DFT results

HfSiO₄ (space group P2₁), -3% isotropic strain within the (001) plane by MACE-MPA-0 (machine-learned potential) => energy relative to the unstrained cell 2.246 meV/atom, mean in-plane stress, positive in tension -0.567 GPa